## 4H-SiC(0001) surface with each topmost Si atom terminated by one H atom, etch step (*C)SiH3 + H(g) → *C• + SiH4(g) (H• breaking the last Si-C back bond, from the Si side; once the site has reacted with 2 H2), 0.98 nm² supercell
r2SCAN+rVV10 results
remark: on the hexagonally stacked one of this polytype's two terraces; other bonds change too
change in the cell's outward dipole (at the transition state, from the surface before the step): 0.01 e Å

## cubic Ta (space group #229), under (001)[100] shear, all other stress components relaxed
DFT (r2SCAN) results
remark: this method missed its lab check
ideal shear strength (first peak of the true stress): 13.5 GPa
ratio of the ideal strength to the shear modulus: 0.185

## B33 HfPt, r²SCAN geometry, a < c < b setting
r2SCAN + SOC + Boltzmann transport with a constant relaxation time results
remark: the same calculation in r2SCAN missed its lab check on Hall coefficients for a constant mean free path; the lattice has imaginary phonons at 295 K in one or more functionals
ordinary weak-field Hall coefficient at 295 K (negative if electron-like) (field along a): -8.36 ×10⁻¹⁰ m³/C
ordinary weak-field Hall coefficient at 295 K (negative if electron-like) (field along b): -1.59 ×10⁻¹⁰ m³/C
ordinary weak-field Hall coefficient at 295 K (negative if electron-like) (field along c): -1.96 ×10⁻¹⁰ m³/C
ordinary weak-field Hall coefficient at 295 K (negative if electron-like) (averaged over directions): -3.97 ×10⁻¹⁰ m³/C

## diamond cubic Si, Se_Si, overall spin moment 1 μB when the defect charge is +1, 0 μB when it is 0
HISS results
remark: such values missed their lab check
vertical emission energy if radiative (electron capture at charge +1): 0.21 eV
vertical photoionization energy (electron release from charge 0): 0.25 eV
vertical emission energy if radiative (hole capture at charge 0): 1.17 eV
vertical photoionization energy (hole release from charge +1): 1.21 eV

## gas-phase silylation reaction NbCl5 + SiH4 → Nb(SiH3)Cl4 + HCl
PBE0-D3(BJ)//ωB97X-D3(BJ) results
remark: not checked against measurements
reaction enthalpy at 298 K: 85.9 kJ/mol

## α-quartz SiO2 (space group P3221), interstitial Pd
r2SCAN with HSE06 band edges results
remark: a lower state may be missing; such peaks were too low in GaN
emission peak if radiative (hole capture at charge 0): 2.62 eV

## a regular Al-O bond near the interface of Al2O3 on Al0.25Ga0.75N(0001), 1.6 Å into the amorphous Al2O3 from interface 1, the Ga face, (0001), of Al0.25Ga0.75N against Al2O3, total charge 0, reaction: among the atoms of Al-O + H2O, a step that breaks Ga-O, O-Al, O-Al, Al-O and O-H and forms Ga-O, Al-O, O-H, O-Al, Al-O, Al-O and Al-O
r2SCAN+rVV10 results
remark: one path at one site in one model; not checked against measurements
energy of the initial state relative to the neutral site alone and H2O in the gas: 1.07 eV
energy of the final state relative to the neutral site alone and H2O in the gas: 0.42 eV

## bare (100) face of TiN, reaction [C4H9O3P]H* + MoCl5 → [C4H9O3P]MoCl4* + HCl at a full inhibitor layer of butylphosphonic acid (bound by BuPO3H2 → PC4H10O3* + ½ H2; 5.6 per nm²), 1.78 nm² slab cell, gas phase at 10 Pa
transition-state theory on rev-vdW-DF2//r2SCAN+rVV10 results
remark: not checked against measurements; from a constrained structure, not a true saddle; the adsorbed precursor is ionized, so this holds only at about one per cell; with estimated vibrations
log10 of the rate constant of the reaction from the adsorbed state in s⁻¹ (400 °C): -36.6

## AlCl4 adsorbed on Al/Sc-terminated Al3Sc(111)
RPBE//rev-vdW-DF2 results
remark: the same calculation in rev-vdW-DF2 missed its lab check; some starts fell apart, so it may be short-lived
formation energy (against Al(s), HCl(g) and H2(g)): -4.67 eV

## ZnInGaO4 (space group R3m), interstitial Pt
r2SCAN with HSE06 band edges results
remark: a lower state may be missing; an unsure finite-size correction
zero phonon line (electron capture at charge +4): 1.76 eV
relaxation energy (electron capture at charge +4): 1.61 eV

## pristine (010) facet of Pnma NiSi (smallest lattice constant b), C atom (bonded to 2 H and 2 C) of intact adsorbed EtCOOH, at a coverage of 0.89/nm²
r2SCAN on r2SCAN+rVV10 geometries results
remark: the thin slab distorts; the surface is metastable, as it has a lower form; at best metastable, as a reacted form is lower; a bond of the surface opens
Bader charge of C (ground state): 0.01 e
Bader charge of C (with the core hole, counting its charge): -1.07 e
adsorbate's gain of Bader electrons with the core hole (which overstates the charge transfer): 0.40

## C at the coincidence interface of Ir(111) with N-terminated wurtzite AlN(000-1), one solute atom per 0.77 nm², matched at 4:3 surface cells, rotated by 30°, AlN strained by 1% and 1%
DFT-PBEsol results
remark: the same calculation in r2SCAN missed its lab check; an idealized interface, with no sites tried inside the AlN; includes a transfer of charge that parted faces wouldn't have
Rice-Wang change in the work of separation per solute atom (negative if embrittling) (solute on the AlN fracture surface): -2.90 eV

## amorphous In-Ga-Zn-O (In:Ga:Zn = 1:2:1), O atom (bonded to 2 In, 1 Ga and 1 Zn; 2.74 Å from the defect) at an O vacancy holding two H (charge 0; as two H on metals; the missing O was bonded to 3 In; nearest metals In at 2.1 Å, In at 2.1 Å, In at 2.1 Å, Ga at 3.2 Å and Zn at 3.7 Å)
LAK on r2SCAN geometries results
remark: such values missed their lab check; a learned potential made the glass
quadrupole coupling C_Q of ¹⁷O: -2.16 MHz

## process TiHCl3(g) + e⁻ → TiHCl2(g) + Cl⁺(g) + 2e⁻
B2GP-PLYP-D3(BJ)//ωB97X-D3(BJ) results
remark: not checked against measurements
thermochemical threshold energy at 0 K: 17.17 eV

## the aqueous conversion of [Al(C3H7NO2)(OH)(H2O)4]²⁺ (octahedral, singlet, ligand bound by 1 carboxyl O, protonated at amine N) to [Al(C3H6NO2)(H2O)4]²⁺ (octahedral, singlet, ligand bound by 1 amine N and 1 carboxyl O), balanced by liquid water; ligand, in any protonation state: L-alaninate
ωB97M-V/SMD//B3LYP-D4 with no outer waters results
remark: not checked against measurements
standard Gibbs energy change at 25 °C: -3.6 kJ/mol

## the gas-phase reaction SnMe3(acac) → SnMe3 + acac, acac: acetylacetonato
PBE0-D3(BJ) results
remark: not checked against measurements
bond dissociation enthalpy at 298 K: 306.3 kJ/mol
reaction entropy at 298 K and 1 bar: 193 J/(mol K)

## reaction chain-C6* → 2 CCC* on Ni-terminated δ-Ni2Si(100) (axes b < a < c), chain-C6: a chain of bare carbon atoms
harmonic transition-state theory on r2SCAN+rVV10//rev-vdW-DF2 results
remark: the same calculation in rev-vdW-DF2 missed its lab check on barriers; the surface itself rearranges; a much lower path may exist
log10 of the forward rate constant in s⁻¹ (200 °C): -7.4
log10 of the forward rate constant in s⁻¹ (300 °C): -4.0
log10 of the forward rate constant in s⁻¹ (400 °C): -1.6
log10 of the backward rate constant in s⁻¹ (300 °C, per site at unit coverages): 6.7

## orthorhombic Ca2Pt2Cd (space group #71), r²SCAN geometry, a < b < c setting
HSE06 + Boltzmann transport with a constant mean free path results
remark: the same calculation in r2SCAN missed its lab check
ordinary weak-field Hall coefficient at 295 K (negative if electron-like) (field along a): -0.991 ×10⁻¹⁰ m³/C
ordinary weak-field Hall coefficient at 295 K (negative if electron-like) (field along b): -2.21 ×10⁻¹⁰ m³/C
ordinary weak-field Hall coefficient at 295 K (negative if electron-like) (field along c): -1.35 ×10⁻¹⁰ m³/C
ordinary weak-field Hall coefficient at 295 K (negative if electron-like) (averaged over directions): -1.52 ×10⁻¹⁰ m³/C

## gas-phase ion-pair formation e⁻ + NbCl4(NHMe) → NbCl4⁻ + NHMe⁺ (rearranged) + e⁻
PBE0-D3(BJ)//ωB97X-D3(BJ) results
remark: not checked against measurements
thermochemical threshold energy at 0 K: 6.08 eV

## gas-phase reaction CoBr2 + H2 → CoHBr + HBr
ωB97M(2)//PBE0-D3(BJ) results
remark: not checked against measurements
reaction enthalpy at 298 K: 167.2 kJ/mol

## freestanding HfO2 membrane with (100) faces and 6 cation layers, derived from the antipolar orthorhombic Pbca polymorph, 10.0 × 5.2 × 5.0 Å cell setting, -3% equibiaxial strain, adsorbate-free
r2SCAN+rVV10 results
remark: not checked against measurements; it may have no barrier to the lower form; only metastable
surface stress along the cell's 4.89 Å edge (positive if tensile): 4.06 N/m
surface stress perpendicular to the cell's 4.89 Å edge (positive if tensile): 5.41 N/m
magnitude of the shear surface stress along the cell's 4.89 Å edge: 3.70 N/m

## CH2C* + O* → CHC* + OH* on Ru(10-15)
harmonic transition-state theory on r2SCAN+rVV10//rev-vdW-DF2 results
remark: the same calculation in rev-vdW-DF2 missed its lab check on barriers
log10 of the forward rate constant in s⁻¹ (200 °C, per site at unit coverages): -2.3
log10 of the forward rate constant in s⁻¹ (300 °C, per site at unit coverages): 0.5
log10 of the forward rate constant in s⁻¹ (400 °C, per site at unit coverages): 2.4
log10 of the backward rate constant in s⁻¹ (300 °C, per site at unit coverages): -0.9

## SiH(NMe2)3 adsorbed on bare CoSi2(111), ending in a Si-Co-Si trilayer, coverage 0.91 per nm², intact
vdW-DF2 results
remark: not checked against measurements; at best metastable, as a reacted form is lower in r2SCAN+rVV10
adsorption energy (negative if bound): -0.54 eV

## Cl replacing Ni at the Σ3 (111)[1-10] symmetrical tilt grain boundary in C1 NiSi2, lowest-energy site, one solute atom per 0.88 nm²
DFT (r2SCAN) results
shortest Cl-Ni distance from the solute: 2.39 Å
shortest Cl-Si distance from the solute: 2.44 Å
Bader charge of the Cl solute: -0.69 e
Voronoi volume of the Cl solute: 19.0 Å³

## an O vacancy with added H and F near the interface of amorphous SiO2 on amorphous InGaZnO4, 0.8 Å into the amorphous InGaZnO4 from interface 1
DFT (r2SCAN) results
remark: one site in one model; a lower structure may be missing; not checked against measurements
binding energy (positive if bound) relative to a free H atom and a free F atom (charge +2 before and after): 8.42 eV
binding energy (positive if bound) relative to a free H atom and a free F atom (Fermi level at the VBM of amorphous InGaZnO4): 8.42 eV
binding energy (positive if bound) relative to a free H atom and a free F atom (Fermi level at mid-gap of amorphous InGaZnO4): 8.42 eV
binding energy (positive if bound) relative to a free H atom and a free F atom (Fermi level at the CBM of amorphous InGaZnO4): 8.42 eV

## coincidence interface of Cu(111) with O-terminated α-Al2O3(0001), 13:4 lattice match, 13.9° rotation, strains of -4.2% and -4.2% in Al2O3
r2SCAN+rVV10 results
remark: not checked against measurements; an idealized interface; the partner is strained, as a thick film wouldn't be; the bare oxygen-rich face may have a lower form
work of cleaving inside the Cu, leaving its interfacial layer attached: 3.73 J/m²

## a-Ga-Zn-O (cation ratio Ga:Zn = 1:2), Ga atom (with a share of the trapped electrons; neighbours O at 1.82, 2.00 and 2.01 Å; H at 2.18 Å; nearest metal Ga at 2.46 Å; 1.61 Å from the defect) at an O vacancy holding one H (charge -1; as H on metal; the missing O was bonded to 2 Ga and 1 Zn; nearest metals Ga at 1.6 Å, Ga at 1.7 Å, Zn at 2.1 Å, Zn at 2.6 Å and Zn at 3.5 Å)
DFT (r2SCAN) results
remark: such values missed their lab check; a learned potential made the glass; metals trap two of the electrons, and in HSE06 such forms are almost never as stable as charge +1
quadrupole coupling C_Q of ⁷¹Ga: -32.5 MHz
field-gradient asymmetry η: 0.74

## cubic RuAl (space group #221), relaxed [111] tensile loading at a fixed hydrostatic pressure of −2 GPa, stress and strain measured from equilibrium at that pressure
DFT (r2SCAN) results
remark: run without spin, though a magnetic state lies lower at the highest stress; past the first instability in r2SCAN
transverse strain (perpendicular to the load and to [1-10], at 15% tensile strain): -3.6 %
transverse strain (perpendicular to the load and to [1-10], at 17.5% tensile strain): -4.2 %
transverse strain (perpendicular to the load and to [1-10], at 20% tensile strain): -4.8 %
transverse strain (perpendicular to the load and to [1-10], at 22.5% tensile strain): -5.4 %

## gas-phase dissociative electron attachment e⁻ + LaCl3(NCMe) → LaCl3⁻ + MeCN, NCMe: acetonitrile
PBE0-D3(BJ)//ωB97X-D3(BJ) results
remark: not checked against measurements
thermochemical threshold energy at 0 K: -0.32 eV

## amorphous In-Ga-Zn-O (In:Ga:Zn = 10:1:1), O atom (bonded to 4 In; to 3 In without the defect; 3.76 Å from the defect) at an O vacancy holding one H (charge +1; as H on metal; the missing O was bonded to 4 In; nearest metals In at 2.2 Å, In at 2.2 Å, In at 2.3 Å, In at 2.3 Å and In at 3.4 Å)
LAK on r2SCAN geometries results
remark: such values missed their lab check; a learned potential made the glass
quadrupole coupling C_Q of ¹⁷O: 3.20 MHz

## single gas-phase pair of neutral Na and Sn atoms, lowest-lying state found, taken as positive with the positive pole at Sn
scalar-relativistic r2SCAN results
dipole moment (0.6 Å apart): 2.00 D
dipole moment (0.7 Å apart): 1.00 D
dipole moment (0.8 Å apart): -2.80 D
dipole moment (0.9 Å apart): -3.58 D
dipole moment (1 Å apart): -3.44 D
dipole moment (1.1 Å apart): -0.76 D

## Sc in place of Al paired with Sc in place of Al at the 180° domain wall on (21-30) in wurtzite AlN, an IDB* with a kink every 2½ cells, whose step moves those kinks, charge 0, defect at (0.333, 0.667, 0) and (-0.333, 0.333, 0.5) of the non-polar parent's cell, one defect per 82 Å² of wall
r2SCAN+rVV10 results
shortest bond of Sc (at its best place at the wall): 2.01 Å
Bader charge of Sc (at its best place at the wall): 1.88 e
shortest bond of Sc (in its preferred domain): 2.03 Å
Bader charge of Sc (in its preferred domain): 1.88 e